Computed values

(0001) face of bare titanium, ordered monolayer of the amine C8H19N (R-NH2 → RNH2*, R = octyl), coverage 4.49 molecules nm⁻², 1 per surface cell / rev-vdW-DF2 (remark: this kind of calculation missed its lab check; r2SCAN+rVV10's magnetism here may be an artefact; such changes were mostly too negative; without spin, though the layer may be magnetic) / change in work function on coating -2.71 eV
(110) face of bare tantalum, ordered monolayer of the phosphonic acid C4H11O3P (R-PO(OH)2 → RPO3* + H2, R = butyl), coverage 5.21 molecules nm⁻², 2 per surface cell / BEEF-vdW on rev-vdW-DF2 geometries (remark: this kind of calculation missed its lab check; such changes were mostly too negative) / change in work function on coating -2.84 eV
bare β-Mo$_2$N(001), ordered monolayer of the thiol C6H6S (R-SH → RS* + ½ H2, R = phenyl), coverage 3.69 molecules nm⁻², 2 per surface cell / r2SCAN+rVV10 on rev-vdW-DF2 geometries (remark: this kind of calculation missed its lab check; r2SCAN+rVV10's magnetism here may be an artefact; such changes were mostly too negative; a ring has leant over, and binds through its carbons) / change in work function on coating -0.78 eV
bare CoSi2(111), ending in a Si-Co-Si trilayer, ordered monolayer of the amine C4H11N (R-NH2 → RNH2*, R = butyl), coverage 4.1 molecules nm⁻², 2 per surface cell / rev-vdW-DF2 (remark: this kind of calculation missed its lab check; such changes were mostly too negative; not every molecule is bonded to the surface) / change in work function on coating -2.35 eV